Computed values

| Compound | Case | Theory | Mean travel of the anions relative to the cations [Å] | Effective charge of an anion over its travel [e] |
|---|---|---|---|---|
| polar orthorhombic (Pca21) ZrO2 with La on 6.25% of the cation sites and Nb on 6.25% of the cation sites | stress-free, one quasi-random Zr28La2Nb2O64 cell, uniform polarization reversal through the tetragonal structure | r2SCAN+rVV10 | 0.558 | -1.98 |
| polar Pca2₁ phase of Hf<sub>0.5</sub>Zr<sub>0.5</sub>O<sub>2</sub> with 6.25 cat.% Sc and F on 3.12% of anion sites | σ = 0, Hf<sub>15</sub>Zr<sub>15</sub>Sc<sub>2</sub>O<sub>62</sub>F<sub>2</sub> SQS (one configuration), homogeneous P reversal through Pbcm, O anions traversing the metal planes | r2SCAN+rVV10 | 0.698 | -1.96 |
| Sc,Ta-codoped polar orthorhombic Hf<sub>0.5</sub>Zr<sub>0.5</sub>O<sub>2</sub> (Pca2₁) with 6.25% Sc and 6.25% Ta on the cation sites | zero stress, single Hf<sub>14</sub>Zr<sub>14</sub>Sc<sub>2</sub>Ta<sub>2</sub>O<sub>64</sub> SQS cell, homogeneous polarization switching with polar and spacer layers interchanged | r2SCAN+rVV10 | 0.570 | -1.96 |
| polar orthorhombic Hf<sub>0.5</sub>Zr<sub>0.5</sub>O<sub>2</sub> with Ge substituting for 9.38% of the cations | no applied stress, one quasirandom Zr<sub>15</sub>Hf<sub>14</sub>Ge<sub>3</sub>O<sub>64</sub> supercell, single-domain homogeneous reversal by way of the T phase (P4_2/nmc) | r2SCAN+rVV10 | 0.431 | -1.93 |